{"formula": "(100)-oriented Hf4AuCu surface", "sg": "C2/m, monoclinic", "case": "t_film = 11.4 Å", "xc": "PBE", "electron work function [eV]": 4.00}
{"formula": "Fe", "sg": "Fm-3m", "case": "(001) surface, 18.7 Å film", "observed": "Fe (bcc, Im-3m): work function = 4.68 eV (single crystal, (001) face)", "xc": "PBEsol", "remark": "doubtful", "electron work function [eV]": 5.05}
{"formula": "(110)-oriented rock-salt TiC surface", "sg": "Fm-3m, cubic", "case": "t_film = 9.1 Å", "observed": "work function = 3.7 eV ((110) face)", "xc": "rSCAN", "electron work function [eV]": 3.93}
{"formula": "(001)-oriented MoCrSi2 surface", "sg": "P21, monoclinic", "case": "t_film = 9.4 Å", "xc": "LDA", "electron work function [eV]": 4.40}
{"formula": "Ni2TlS2", "case": "(101)-oriented film, ≈7-Å-thick layer", "xc": "HSE03", "remark": "doubtful: this k-mesh is coarse for a metal", "electron work function [eV]": 5.03}
{"formula": "(010)-oriented TaNb2WO8 surface", "sg": "Cmm2, orthorhombic", "case": "t_film = 10.5 Å", "xc": "PBE", "electron work function [eV]": 3.95}
{"formula": "Mg3Sn", "case": "(0001) film, about 10 Å thick, with Zn for the outermost Mg", "xc": "LDA", "electron work function [eV]": 4.53}
{"formula": "(110)-oriented NbC surface", "sg": "F-43m, cubic", "case": "t_film = 6.8 Å", "observed": "NbC (Fm-3m): work function = 3.8 eV", "xc": "LDA", "electron work function [eV]": 4.24}
{"formula": "hcp Ag", "sg": "P63/mmc", "case": "(0001) surface, 12.0 Å film", "observed": "Ag (fcc, Fm-3m): work function = 4.31 eV (thermal work function)", "xc": "PBE", "electron work function [eV]": 4.48}
{"formula": "Pb2SnGeS4", "sg": "Pm", "case": "sheet, 2 layers", "xc": "LDA", "remark": "doubtful", "electron work function [eV]": 2.99}
{"formula": "Bi2In2As3Br3", "case": "neutral Br vacancy (site 3 of 3) in a sheet, 20-atom cell", "xc": "rVV10", "remark": "doubtful", "electron work function [eV]": 4.77}
{"formula": "(100)-oriented LuCoMnSi2 surface", "sg": "I-4m2, tetragonal", "case": "t_film = 7.7 Å", "xc": "r2SCAN+rVV10", "remark": "doubtful", "electron work function [eV]": 4.38}